Computed values

We ran ωB97M-V//ωB97X-D3(BJ) on the reaction CoBr⁻(g) → Co(g) + Br⁻(g) (remark: not checked against measurements; the double hybrid and the other functionals disagree; a ground state's spin is unsure) and found that its ΔE_diss(0 K) is 1.71 eV.
We ran optB88-vdW//r²SCAN+rVV10 on the reaction [C2H3O2]* + Hf(NMe2)4 → NMe2* + [C2H3O2]Hf(NMe2)3* (Hf(NMe2)4 = tetrakis(dimethylamido)hafnium) at a full inhibitor layer of acetic acid (bound by AcOH + OH* → C2H3O2* + H2O; 4.1 per nm²), less one molecule per cell, on amorphous MoO₃ with an OH density of 4.1 nm⁻², as a model of native Mo oxide (supercell area of 1.46 nm²) (remark: not checked against measurements; from a constrained structure, not a true saddle; its electronic state is in doubt; one patch of a glass that a learned potential made; the reference layer relaxed to a lower form) and found that its ETS − EIS, with the adsorbed state as initial state (IS) is 0.29 eV.
We ran LC-ωPBE-D3(BJ)/SMD//B3LYP-D4 on OH⁻-mediated Si–Ge bond scission in the SiGe model cluster SiH₂(GeH₃)-GeH₃ in water (associative pathway, 3 additional explicit waters, etchant concentration 1 mol/L) (remark: this method missed its lab check) and found that its complexation free energy at 25 °C (reactant complex minus separated reactants) is 30.1 kJ mol⁻¹, its free energy of the Si–O bond-forming transition state TS1 relative to the isolated reactants at 25 °C is 58.8 kJ mol⁻¹, its Gibbs free energy at 25 °C of adduct intermediate Int1 referenced to the infinitely separated reactants is 39.5 kJ mol⁻¹, its ΔG(separated reactants → Int2) at 25 °C, with the bond cleaved and a new substituent on the central atom is 38.1 kJ mol⁻¹, its ΔG‡ for H transfer via TS3 measured from the separated reactants at 25 °C is 40.4 kJ mol⁻¹ and its relative Gibbs energy of the post-reaction complex (25 °C, separated reactants as zero) is -50.9 kJ mol⁻¹.
We ran r2SCAN on Sc,Ta-codoped polar orthorhombic Hf₀.₅Zr₀.₅O₂ (Pca2₁) with 3.12% Sc and 3.12% Ta on the cation sites (σ = 0, single SQS configuration, Hf₁₅Zr₁₅ScTaO₆₄) (remark: not checked against measurements) and found that its ⟨ε∞⟩ is 4.90.
When the isolated neutral Ar–Fe diatomic system (ΔE = E_pair − ΣE_atom, lowest electronic state identified) is calculated with scalar-relativistic PBE0 (remark: not checked against measurements), the interaction energy at a separation of 0.5 Å is 907.5 eV, the interaction energy at a separation of 0.6 Å is 521.6 eV, the interaction energy at a separation of 0.7 Å is 289.0 eV, the interaction energy at a separation of 0.8 Å is 166.5 eV, the interaction energy at a separation of 0.9 Å is 103.5 eV and the interaction energy at a separation of 1 Å is 68.48 eV.
We ran B2GP-PLYP-D3(BJ)//ωB97X-D3(BJ) on the gas-phase dissociative ionization e⁻ + SbH2F → SbH2 + F⁺ + 2 e⁻ (remark: not checked against measurements) and found that its 0 K thermochemical threshold energy is 21.66 eV.
When a slab model of the orthorhombic Pca21 HfO₂ (010) surface (free-standing, 6 cation layers) (top and bottom surfaces each with 2 adsorbed HF per 26 Å² cell, polar direction c) is calculated with one-shot HSE06 on r²SCAN+rVV10 orbitals and geometries (remark: not checked against measurements; sensitive to the arrangement of H), the IE shift vs. bare film (from bulk Ev, avg. of both faces) is 0.03 eV.
When the loss of one O atom from adsorbed HCO to the Rh(111) surface, leaving CH* and O* is calculated with rev-vdW-DF2, the transition-state C–O bond length for the bond being broken is 1.81 angstrom, the magnitude of the TS imaginary frequency with the slab atoms held fixed is 553 cm^-1, the net QTAIM charge on the adsorbate in the transition state is -0.74 e and the zero-point energy correction to the forward activation energy is -0.05 eV.
When the oxidation of the Si-Si bond in the SiGe cluster model SiH₂(OH)-Si(SiH₃)(GeH₃)₂ by aqueous H₂O₂ (3 additional explicit water molecules, 1 M etchant, stepwise oxidation) is calculated with ωB97M-V/SMD//B3LYP-D4 (remark: this method missed its lab check; the change with temperature is unreliable), the overall free-energy barrier ΔG‡ (80 °C, largest climb from the reactants or any earlier minimum) is 100.5 kJ mol⁻¹ and the log10 of the Eyring rate constant per bond (s⁻¹) at 80 °C and 1 M etchant is -2.0.
We ran rev-vdW-DF2 on CH₂CC adsorbed on the Ni/Si termination of NiSi(111) and found that its net QTAIM charge on the adsorbate is -2.50 e, its ΔΦ (after minus before adsorption) at one adsorbate per 1.16 nm² is -0.22 eV and its maximum harmonic vibrational wavenumber of the adsorbate is 3011 cm^-1.
When the reaction Si-CH3 + HF → Si-F + CH4 of one molecule with one Si-CH3 bond in organosilicate glass (SiCOH) with CH3/Si = 2/3 (Si₂₇C₁₈O₄₅H₅₄ model) (for one representative 1.83 Å Si–C bond, attacked Si coordinated by 3 O and 1 C, leaving C by 3 H and 1 Si, at 108°, 111° and 113° to the breaking bond) is calculated with r²SCAN+rVV10 (remark: this method missed its lab check on reaction energies; the glass is a bond-switching model), the change in Gibbs free energy for reaction plus byproduct release to the gas at 1 bar per gaseous species and 25 °C is -1.58 eV, the change in Gibbs free energy for reaction plus byproduct release to the gas at 1 bar per gaseous species and 400 °C is -1.55 eV and the change in Gibbs free energy for reaction plus byproduct release to the gas at 1 bar per gaseous species and 900 °C is -1.48 eV.
When nitrogen trapped by the aluminum vacancy in ruthenium aluminide (RuAl) (space group Pm3̄m, #221) (N with 1 Al and 4 Ru neighbors, one Ru leaving its site to form the antisite Ru_Al, incl. vacancy formation, μ_N from N₂(g), μ_Al from pure Al) is calculated with RPBE on rescaled r²SCAN geometries (remark: not checked against measurements), the energy of solution ΔE_sol (ZPE not included) is 3.95 eV and the energy of solution corrected for zero-point vibrations using r2SCAN frequencies is 3.99 eV.